DFT (PBEsol) predicts that zinc-blende SiGe has an isotropic aggregate VP of 6.342 km s⁻¹, an aggregate shear-wave velocity VS of 3.815 km s⁻¹ and a θD from the mean sound velocity of 453.7 K. MACE-MPA-0 (machine-learned potential) predicts that lanthanum nitride [Fm-3m] (in the unit cell of PrN) has an isotropic aggregate VP of 5.939 km s⁻¹, an aggregate shear-wave velocity VS of 3.154 km s⁻¹ and a θD from the mean sound velocity of 402.8 K. Experiment gives unstrained LaN (Fm-3m) a Debye temperature of 300 K (calorimetric). r2SCAN+D3(BJ) predicts that In4P3As [Cm] has an isotropic aggregate VP of 4.733 km s⁻¹, an aggregate shear-wave velocity VS of 2.570 km s⁻¹ and a θD from the mean sound velocity of 288.0 K. PBE+D3(BJ) gives indium monoselenide [P6_3/mmc] an isotropic aggregate VP of 3.707 km s⁻¹, an aggregate shear-wave velocity VS of 1.992 km s⁻¹ and a θD from the mean sound velocity of 226.3 K. Experiment gives InSe (hexagonal) a Debye temperature of 190 K.